First-principles data

Within r²SCAN, polar orthorhombic (Pca21) HfO2 with Mg on 3.12% of the cation sites and Mo on 3.12% of the cation sites (stress-free, one quasi-random Hf30MgMoO64 cell, uniform polarization reversal with the polar and spacer layers swapping roles) (remark: not checked against measurements) is found to have a total energy change on polarization reversal with the dopant configuration frozen of -1.4 meV per formula unit and a P_s = ΔP/2 along the c axis of 50.8 μC/cm².
Within r2SCAN+rVV10, polar orthorhombic (Pca21) ZrO2 with uncompensated vacancies on 1.56% of the O sites ((001) film at +2% biaxial strain, Zr32O63 cell, uniform polarization reversal with the polar and spacer layers swapping roles) (remark: not checked against measurements) is found to have a total energy change on polarization reversal with the dopant configuration frozen of 9.5 meV per formula unit and a P_s = ΔP/2 along the c axis of 46.3 μC/cm².
polar orthorhombic (Pca21) ZrO2 with Y on 6.25% of the cation sites and V on 6.25% of the cation sites (zero stress, single Zr28Y2V2O64 SQS, homogeneous polarization switching via the tetragonal phase) was studied in r2SCAN+rVV10 (remark: not checked against measurements), where its total energy change on polarization reversal with the dopant configuration frozen equals -3.9 meV per formula unit and its P_s = ΔP/2 along the c axis equals 40.1 μC/cm².
Within GGA-PBEsol, Hf0.5Zr0.5O2:Se in the polar Pca21 orthorhombic phase, 6.25% anion-site substitution (zero stress, single Hf16Zr16O60Se4 SQS, homogeneous polarization switching via the tetragonal phase) (remark: not checked against measurements; the tetragonal structure is no minimum here, so the path may pass by others) is found to have a total energy change on polarization reversal with the dopant configuration frozen of 7.2 meV per formula unit and a P_s = ΔP/2 along the c axis of 64.6 μC/cm².